Simulation summary

r2SCAN predicts that the Σ3 (111)[1-10] symmetric tilt CSL boundary in CsCl-type RhAl with Rh substituted by Ti (replacing Rh at the most compressed boundary site, coverage of one solute atom per 0.61 nm²) (remark: not checked against measurements) has a segregation energy from substitutional solution in the RhAl bulk (negative when the solute is bound) of -0.86 eV.